monoclinic Sc2CoCGe (C2/m, No. 12) by DFT (r2SCAN) -> average DOS within approximately ±0.2 eV of the Fermi level 0.533 states/eV per atom
tetragonal CTe2 (carbon ditelluride) (P4_12_12, No. 92), at p = 2 GPa by r2SCAN+rVV10 -> volume per atom 23 Å^3/atom